DFT results

compound & symmetry & functional & remark & formation energy [eV/atom] \\
\hline
ordered Mg0.25Cd0.75O & P-43m, cubic & DFT (r2SCAN) & - & -1.57 \\
Cs2HgPo2 & C2/m, monoclinic & PBEsol+SOC & doubtful: it includes the strain energy of another functional's geometry & -0.58 \\